| formula | symmetry | theory | mean atomic volume [Å3/atom] |
|---|---|---|---|
| TcYO4Br | C2/m | r2SCAN | 17.5 |